DFT results

monoclinic Cs3KAg2Sb2 [Pm], (001) in-plane biaxial strain of +1.5% | PET-MAD-S 1.6 (machine-learned potential) | energy difference ΔE with respect to the unstrained lattice 0.951 meV per atom | direction-averaged in-plane stress σip (positive for tension) 0.238 GPa
tetragonal SnSi2Ge3 [I-4m2], [100]–[001] shear strain: +3.6% | GGA-PBE | energy difference ΔE with respect to the unstrained lattice 5.234 meV per atom | τ_shear 1.881 GPa
rhombohedral ordered CdSe0.5Te0.5 [R3m], +3% equibiaxial strain in (0001), other strain components zero | r²SCAN+D4 | energy difference ΔE with respect to the unstrained lattice 17.38 meV per atom | direction-averaged in-plane stress σip (positive for tension) 2.812 GPa
orthorhombic Ag2S [Cmcm], (100) in-plane biaxial strain of +2.4% | GGA-PBE | energy difference ΔE with respect to the unstrained lattice 2.659 meV per atom | direction-averaged in-plane stress σip (positive for tension) 0.699 GPa